DFT results

Compound; Symmetry; System; Functional; Result
Ru2Pt3; #166; Au at the Pt position (next to 12 Pt), 1 in 21; DFT-PBEsol; energy of substitution 0.34 eV
Ca2Pt2Cd; Immm; (010) surface, 5.8 Å film; DFT (r2SCAN); specific surface energy 1.06 J/m²
(100)-oriented AgInBi surface; #71; 6.2 Å film; HSE03; computed energy band gap 0.00 eV
Ag8In2Sn; C2/m; (100) surface, 14.3 Å film; r2SCAN+D3(BJ); specific surface energy 1.22 J/m²
PtNi3O6; R3; neutral Pt-on-Ni antisite (site 1 of 3), 40-atom cell; DFT (r2SCAN); "computed largest Eg near the Fermi energy 0.546 eV; computed E_LUMO − E_HOMO 0.546 eV"
Y2Pt3CuGa4; #115; neutral Cu-on-Pt antisite defect (5-fold site), 30-atom cell, from the pure elements; DFT (r2SCAN); energy of formation 1.48 eV
SrMg2Ag9; #12; Cd at the Ag position (site 1 of 3), 1 in 27; DFT (r2SCAN); energy of substitution -0.10 eV
(010)-oriented Ca3Pt4Ga2 surface; #12; 8.5 Å film; hybrid DFT (HSE06); computed energy band gap 0.00 eV